Formula, Case, Theory, Remark, "Surface energy σ (mean of both faces, relative to the crystal and free HF and H2O at 0 K) [J/m²]", "Relative energy (references: monoclinic P21/c bulk, free HF and free H2O, 0 K) [meV per cation]", ΔE_bulk of the parent phase relative to the m-phase (P21/c) [meV per cation], Vacuum-level shift on going from the negatively to the positively polarised face [eV]
free-standing (001) slab of polar orthorhombic (Pca21) ZrO2 with 8 cation layers, "polar axis c, with 1 × (F⁻ added on the positive face and O replaced by F on the negative face) per 27 Å² cell", PBEsol on r2SCAN+rVV10 geometries, not checked against measurements, 0.97, 253.8, 52.3, -0.90